Comparing methods with experiment: density

### BiAsO4 (P21/c)
| source | value | notes |
|---|---|---|
| expt. | 7.14 g/cm³ | monoclinic, 298 K |
| expt. | 7.01 g/cm³ | rooseveltite |
| r2SCAN | 7.14 g/cm³ | calculated |
| HSE06 | 7.04 g/cm³ | calculated |
| r2SCAN+rVV10 | 7.26 g/cm³ | calculated |
| PBEsol | 7.157 g/cm³ | calculated |

### C40 TaSi2 (P6222)
| source | value | notes |
|---|---|---|
| expt. | 9.1 g/cm³ | C40 |
| expt. | 9.2 g/cm³ | - |
| expt. | 9.07 g/cm³ | hexagonal, X-ray density |
| LDA | 9.273 g/cm³ | calculated |
| r2SCAN | 9.11 g/cm³ | calculated |
| r2SCAN+rVV10 | 9.16 g/cm³ | calculated |
| PBE | 8.948 g/cm³ | calculated |
| PBEsol | 9.165 g/cm³ | calculated |

### TlVO2(SeO3) (Pna21)
| source | value | notes |
|---|---|---|
| expt. | 5.616 g/cm³ | single crystal, calculated from X-ray cell, X-ray diffraction |
| r2SCAN | 5.61 g/cm³ | calculated |

### Nd3CuSnS7 (P63)
| source | value | notes |
|---|---|---|
| expt. | 5.267 g/cm³ | hexagonal, calculated from X-ray cell |
| PBEsol | 5.35 g/cm³ | calculated |
| HSE06 | 5.12 g/cm³ | calculated |
| r2SCAN | 5.08 g/cm³ | calculated |